Computed values

Task: estimate the r2SCAN+rVV10 result for LaYTe6 (Amm2).
Answer: daylight through a 10 nm film 57 %

Q: What does r2SCAN meta-GGA give for Sr3RuC4 (C2/m)?
A: The daylight through a 10 nm film is 45 %.

Task: estimate the r2SCAN+rVV10 result for SrAg2Sb2 (P4/nmm).
Answer: daylight through a 10 nm film 40 %

Task: estimate the r2SCAN meta-GGA result for BaAu2Ge2 (I4/mmm).
Answer: daylight through a 10 nm film 37 %

Q: What does r2SCAN meta-GGA give for Pt2InSn (Pmmn)?
A: The daylight through a 10 nm film is 38 %.

Q: What does r2SCAN+rVV10 give for AgPoBr4 (Cccm)?
A: The daylight through a 10 nm film is 70 %.

Q: What does r2SCAN meta-GGA give for SrGaGe (P6_3/mmc)?
A: The daylight through a 10 nm film is 37 %.

Task: estimate the r2SCAN+rVV10 result for Ag3Te2S (Cmcm).
Answer: daylight through a 10 nm film 59 %

Task: estimate the r2SCAN meta-GGA result for ScPtSi (P-6m2).
Answer: daylight through a 10 nm film 28 %

Q: What does r2SCAN meta-GGA give for CaCuZn (Pmma)?
A: The daylight through a 10 nm film is 42 %.

Task: estimate the r2SCAN meta-GGA result for Sr3Pt2Ge2 (Immm).
Answer: daylight through a 10 nm film 33 %

Task: estimate the r2SCAN meta-GGA result for Sr2RhIrN2 (Pmmm).
Answer: daylight through a 10 nm film 52 %

Task: estimate the r2SCAN meta-GGA result for SrMgPt2Ge2 (P-3m1).
Answer: daylight through a 10 nm film 43 %

Task: estimate the r2SCAN meta-GGA result for SrNi3 (R-3m).
Answer: daylight through a 10 nm film 32 %

Q: What does r2SCAN meta-GGA give for SrCuP2 (Fmm2)?
A: The daylight through a 10 nm film is 54 %.

Task: estimate the r2SCAN meta-GGA result for Rh2InP (Pmmn).
Answer: daylight through a 10 nm film 27 %